r2SCAN gives Si6 Ta1 W2 [C2/m, monoclinic] a shortest nearest-neighbor distance of 2.616 angstrom.
rev-vdW-DF2 predicts that substitutional C on the N site (site 3 of 3) in Hf3 N5 Zr2 [Immm, orthorhombic] (20% C-doped) has an electronic density of states near the Fermi level (within about 0.4 eV) of 0.281 states/eV per atom.